Calculated properties

- tetragonal ditantalum silicide (Ta2Si) (space group I4/mcm, tetragonal), (001) plane strained biaxially by +3%, remaining dimensions unchanged: r2SCAN mean distance to the nearest neighbour 2.634 Å, shortest distance from Ta to its first shell of neighbours 2.689 Å, longest distance from Ta to its first shell of neighbours 3.359 Å
- rhombohedral ordered SnS0.2Se0.6Te0.2 (space group R3m, rhombohedral): HSE06 calculated band gap 0.3 eV